{"formula": "BaAg2SeTe", "sg": "P3m1, #156", "xc": "HSE03", "calculated minimum direct band gap [eV]": 1.169}
{"formula": "RbGaSbH", "sg": "P3m1, #156", "xc": "HSEsol", "calculated minimum direct band gap [eV]": 1.279}
{"formula": "rock-salt calcia", "sg": "Fm-3m, #225", "case": "+3% [110]/[001] shear strain", "xc": "LMBJ", "calculated minimum direct band gap [eV]": 5.705, "lab value": "unstrained CaO (NaCl type, Fm-3m): smallest direct gap = 6.88 eV (single crystal, 2 K, direct gap at X point)"}
{"formula": "Ca3BeN2O", "sg": "P4/mmm", "xc": "SCAN", "calculated minimum direct band gap [eV]": 1.761}
{"formula": "Pb3Zn2Te5", "sg": "I-4m2", "xc": "TASK", "calculated minimum direct band gap [eV]": 1.538}
{"formula": "Mg2CdZnO4", "sg": "Cm, #8", "case": "(001) in-plane biaxial strain of +0.5%", "xc": "r2SCAN-L", "calculated minimum direct band gap [eV]": 1.622}
{"formula": "MgCu2SnTeSe3", "sg": "Cm, #8", "xc": "HSE06 hybrid DFT", "calculated minimum direct band gap [eV]": 0.867}
{"formula": "InAl3AsSb3", "sg": "R3m, #160", "xc": "CAM-B3LYP+SOC", "calculated minimum direct band gap [eV]": 3.487}